Computed values

Task: estimate the EAM (force field) result for Cu8Ni3Co [Pm-3m].
Answer: volume 14.1 Å³/atom

Task: estimate the DFT (PBEsol) result for FeMnTi2 [P4/mmm].
Answer: formation energy -0.39 eV/atom

Q: What does PBE+U give for FeLi3B3O7 [P-1]?
A: The formation energy is -2.55 eV/atom.

Task: estimate the PET-MAD-S 1.6 (machine-learned potential) result for GeSi7 [P-4m2].
Answer: lowest optical phonon at the zone centre (negative if imaginary) 108.6 cm⁻¹

Q: What does DFT-LDA give for AlGa2Sb3 [P3m1]?
A: The density is 5.230 g/cm³, the mean distance to the nearest neighbour is 2.628 Å, the lattice constant a is 4.302 Å, the lattice constant c is 10.53 Å and the mean distance from the Sb site to its 4 nearest neighbours is 2.634 Å.

Task: estimate the LDA (VWN) result for BN [Fmm2] (-2.4% uniaxial strain along [100]).
Answer: hole mass (harmonic mean over directions) 0.884 m_e

Task: estimate the DFT (PBE) result for a two-dimensional crystal of YCI.
Answer: lattice constant a 3.911 Å, lattice constant b 7.331 Å, mean distance to the nearest neighbour 2.260 Å, height between the outermost atoms 6.948 Å, shortest distance from C to its first shell of neighbours 1.328 Å and longest distance from C to its first shell of neighbours 1.328 Å

Q: What does MACE-MPA-0 (machine-learned potential) give for PbSi5C5Sn [P3m1]?
A: The lowest optical phonon at the zone centre (negative if imaginary) is 23.40 cm⁻¹.

Q: What does hybrid DFT (HSE06) give for Au2P3 [C2/m] (+4.5% strain along [001], no Poisson relaxation)?
A: The theoretical smallest direct gap is 0.731 eV.

Task: estimate the PET-OMat-S (machine-learned potential) result for TiZr3O6Te2 [Pm] (+0.8% biaxial strain parallel to (010)).
Answer: volume 17.4 Å³/atom

Q: What does PBE+D3(BJ) give for MoWS3Se [P3m1] (-0.75% biaxial strain parallel to (0001))?
A: The energy relative to the unstrained cell is 1.973 meV/atom and the mean in-plane stress, positive in tension is -2.147 GPa.

Q: What does PET-OMat-S (machine-learned potential) give for Ni2PtFe [Pmma]?
A: The volume is 12.4 Å³/atom.

Task: estimate the GW (G0W0 from PBE) result for zinc-blende GaN [F-43m] (+1.5% uniaxial strain along [111]).
Answer: theoretical band gap 2.45 eV
Experimentally, unstrained GaN (zincblende, F-43m) has a band gap of 3.3 eV (0 K, direct).

Q: What does DFT (PBE) give for a two-dimensional crystal of ScSbSe2Te?
A: The theoretical band gap is 1.18 eV.

Task: estimate the MACE-MPA-0 (machine-learned potential) result for Cr2FeSe4 [C2/m] (-3% biaxial strain parallel to (010)).
Answer: energy relative to the unstrained cell 9.176 meV/atom and mean in-plane stress, positive in tension -2.679 GPa

Task: estimate the DFT (PBEsol) result for CdSnO3 [C2/m].
Answer: volume 14.0 Å³/atom

Task: estimate the PET-MAD-S 1.6 (machine-learned potential) result for hexagonal perovskite MgCsCl3 (uniaxial [0001] strain of +1.5%).
Answer: volume 29.0 Å³/atom

Task: estimate the DFT (PBEsol) result for Bi2SnHg [R3m].
Answer: density of states within about 0.2 eV of the Fermi level 0.249 states/eV per atom and mean Fermi velocity 5.642 10⁵ m/s

Q: What does DFT-LDA give for SnGe2SiO8 [Cmm2]?
A: The volume is 9.6 Å³/atom.

Task: estimate the PBE+D2 result for Cd6S3SeTe2 [Pmm2].
Answer: theoretical smallest direct gap 0.564 eV

Task: estimate the SevenNet-l3i5 (machine-learned potential) result for Bi3Th5 [P6_3/mcm].
Answer: formation energy -0.44 eV/atom

Q: What does r2SCAN+rVV10 give for CuInS [Pma2] (remark: doubtful: it relaxed to a cell whose proportions differ from the given one's by over 8%)?
A: The density of states within about 0.4 eV of the Fermi level is 0.171 states/eV per atom.

Task: estimate the TPSS result for rock-salt TiN [Fm-3m].
Answer: formation energy -1.80 eV/atom
When TiN (Fm-3m) is measured, the formation enthalpy is -337.86 kJ/mol (298 K).

Task: estimate the DFT-LDA result for W3Al [Fm-3m].
Answer: density 16.00 g/cm³, mean distance to the nearest neighbour 2.692 Å, lattice constant a 6.216 Å and mean distance from the Al site to its 8 nearest neighbours 2.692 Å

Q: What does PW91 give for a sheet of H2MnO2?
A: The electron affinity is 1.18 eV.

Q: What does DFT (PBEsol) give for Mo2ZnCdO8 [P2]?
A: The lattice constant a is 4.833 Å, the lattice constant b is 5.840 Å, the lattice constant c is 4.939 Å, the density is 5.928 g/cm³, the mean distance to the nearest neighbour is 1.868 Å and the β of the conventional cell is 90.52 °.

Task: estimate the DFT (PBE) result for Hf3SrBa2O9 [Amm2] (in the Ba2SrTi3O9 lattice).
Answer: electron effective mass 0.45 m_e

Task: estimate the DFT (r2SCAN) result for Ru5Pt [P-3m1].
Answer: density of states within about 0.2 eV of the Fermi level 0.984 states/eV per atom

Task: estimate the DFT (r2SCAN) result for SnCdLi2 [P-6m2].
Answer: lattice constant a 4.429 Å, lattice constant c 4.943 Å, density 4.845 g/cm³ and mean distance to the nearest neighbour 2.632 Å

Task: estimate the hybrid DFT (HSE06) result for ZrHf2Se6 [P-3m1].
Answer: theoretical smallest direct gap 1.715 eV

Task: estimate the DFT (PBE) result for ordered Ta0.5Nb0.5N [Imm2].
Answer: density 11.46 g/cm³, mean distance to the nearest neighbour 2.225 Å, lattice constant a 2.911 Å, lattice constant b 2.914 Å, lattice constant c 10.31 Å and mean distance from the N site to its 6 nearest neighbours 2.239 Å

Q: What does MACE-MPA-0 (machine-learned potential) give for NiGeS2 [P-3m1]?
A: The elastic constant C11 is 106.2 GPa, the elastic constant C12 is 60.47 GPa, the elastic constant C13 is 73.85 GPa, the elastic constant C33 is 159.5 GPa and the elastic constant C44 is 20.54 GPa.